Simulation summary

* substrate-free HfO2 film 3 cation layers thick, cut parallel to the (101) plane of the tetragonal P42/nmc crystal, hkl in the 3.6 × 3.6 × 5.2 Å cell setting, O → 2 F substitution at a coverage of 4 per 45 Å² on each surface: PBEsol on r2SCAN+rVV10 geometries (remark: not checked against measurements; it may have no barrier to the lower form; only metastable) surface formation energy (mean of both faces, relative to the crystal and free HF and H2O at 0 K) -0.57 J m⁻², ΔE vs. bulk m-phase (P21/c) and free HF and H2O at 0 K -131.9 meV per cation, reaction energy relative to the bare film per O replaced by 2 F, consuming HF and releasing H2O (negative if favorable) -1.259 eV, magnitude of the vacuum potential step across the slab 0.00 eV
* a-InGaZnO (In:Ga:Zn = 3:1:2), O atom (bonded to 3 In and 1 Zn; 3.91 Å from the defect) at interstitial H (charge -1; as a hydroxyl; nearest metals Ga at 2.3 Å, In at 2.7 Å, In at 2.7 Å, Zn at 3.1 Å and In at 3.2 Å): HSE06 on r2SCAN geometries (remark: such values missed their lab check; a learned potential made the glass; metals trap two of the electrons, and in HSE06 such forms are almost never as stable as charge +1; includes a lasting rearrangement of the glass) ¹⁷O quadrupole coupling C_Q (eQV_zz/h) -1.85 MHz
* beta-brass (CuZn): r2SCAN with spin–orbit coupling (remark: not checked against measurements) areal ballistic conductance for transport normal to the (001) plane 1.05 ×10¹⁵ S/m², areal ballistic conductance for transport normal to the (110) plane 1.03 ×10¹⁵ S/m², areal ballistic conductance for transport normal to the (111) plane 1.09 ×10¹⁵ S/m², orientation-averaged ballistic conductance per unit area 1.05 ×10¹⁵ S/m²
* amorphous In-Zn oxide (In:Zn = 2:1), O atom (bonded to 3 In; 3.13 Å from the defect) at an O vacancy holding two H (charge 0; as two H on metals; the missing O was bonded to 4 In; nearest metals In at 2.1 Å, In at 2.2 Å, In at 2.7 Å, In at 3.0 Å and In at 3.5 Å): HSE06 on r2SCAN geometries (remark: such values missed their lab check; a learned potential made the glass; the structure isn't a minimum in HSE06) ¹⁷O quadrupole coupling C_Q (eQV_zz/h) 5.89 MHz